First-principles data

r2SCAN+rVV10 gives polar orthorhombic (Pca21) HfO₂ with La on 6.25% of the cation sites and compensating vacancies on 1.56% of the O sites (Hf₃₀La₂O₆₃ SQS (one configuration), (111) film strained biaxially by -2%, collective polarization reversal, anions crossing the cation planes, Pbcm-mediated) (remark: not checked against measurements) a ferroelectric switching energy barrier of 141.1 meV per formula unit, an energy of the switched state relative to the initial state, with the dopant sites unchanged of 11.3 meV per formula unit, a half the switched polarization along c of 64.3 μC cm⁻² and an out-of-plane component of the spontaneous polarization (Ps) of 38.3 μC cm⁻².